* Sc5 Ti1 Zn6 [Immm, no. 71]: DFT (PBEsol) formation enthalpy -0.34 eV/atom
* Bi3 Cs4 Tl1 [Pmm2, no. 25]: DFT (PBEsol) formation enthalpy -0.34 eV/atom
* Au6In2SnSb [P-6m2]: HSE06 hybrid DFT (remark: doubtful: it includes the strain energy of another functional's geometry) formation enthalpy -0.01 eV/atom
* Pb1 Sn1 W6 [Pm-3, no. 200]: r2SCAN+rVV10 (remark: doubtful: it includes the strain energy of another functional's geometry) formation enthalpy 0.59 eV/atom